Simulation summary

r2SCAN+rVV10 predicts that HfCl4 adsorbed on AlN(10-10) whose surface Al and N atoms each bind a single F and a single H, respectively (molecular adsorption, coverage 1.08 nm⁻²) has a shortest Hf_ads–F_surf bond distance of 2.31 Å, a min. d(H···Cl), H-bond with surface N-H as the donor of 2.41 Å and a largest Hf-Cl bond length change upon adsorption of 0.125 Å. r2SCAN+rVV10 predicts that HfCp(NMe2)3 adsorbed on fluorinated monoclinic HfO2(001), with 7.6 bridging F per nm² (molecular adsorption, coverage 0.95 nm⁻²) (remark: one of several forms of this termination; the surface is metastable, as it has a lower form) has a shortest Hf_ads–F_surf bond distance of 2.40 Å, a shortest N_ads–Hf_surf bond distance of 2.23 Å, a shortest Hf_ads–O_surf bond distance of 2.24 Å, a largest Hf-N bond length change upon adsorption of 0.364 Å, a largest Hf-C bond length change upon adsorption of 0.092 Å and a largest C-N bond length change upon adsorption of 0.046 Å.